vacuum-separated ZrO2 (101) slab containing 8 cation planes and constructed from the non-centrosymmetric orthorhombic structure (space group Pca2_1), polar axis [001], (1×2) surface cell of 74 Å² with 1 × (F⁻ adsorbed on the P+ surface, F substituted for O on the P− surface); r²SCAN+rVV10 (remark: not checked against measurements); eff. coordination no., cation layer 7 from the positive-polarization side 6.3; eff. coordination no., cation layer 8 from the positive-polarization side 5.2
vacuum-separated HfO2 (101) slab containing 8 cation planes and constructed from the non-centrosymmetric orthorhombic structure (space group Pca2_1), polar along c, added Cl⁻/H⁺ ion pairs at 1 per 36 Å² cell, anion on the positive face and cation on the negative; r²SCAN+rVV10 (remark: not checked against measurements); eff. coordination no., cation layer 7 from the positive-polarization side 6.5; eff. coordination no., cation layer 8 from the positive-polarization side 5.1